Computed values

At the r²SCAN molecular dynamics level, the recoil ejection of GeH2 from the surface of hydrogen-terminated Si0.5Ge0.5 (100)-(2×1) with singly capped dimer atoms, modified by adding 3.3 × 10¹⁴ cm⁻² of HCl (5.147 eV center-of-mass recoil of GeH2 along the outward normal, with its Ge atom 3.37 Å below the highest atom and 2 Ge-Ge bonds to the substrate, cell area 1.22 nm², T = 0 K, one trajectory) shows a net restoring force F acting on the recoiling GeH2 at 16.19 fs of 2.91 eV/Å, a net restoring force F acting on the recoiling GeH2 at 31.59 fs of 3.27 eV/Å, a net restoring force F acting on the recoiling GeH2 at 53.43 fs of 2.64 eV/Å, a net restoring force F acting on the recoiling GeH2 at 92.95 fs of 0.90 eV/Å, a net restoring force F acting on the recoiling GeH2 at 147.29 fs of -0.17 eV/Å and a net restoring force F acting on the recoiling GeH2 at 197.07 fs of 0.10 eV/Å.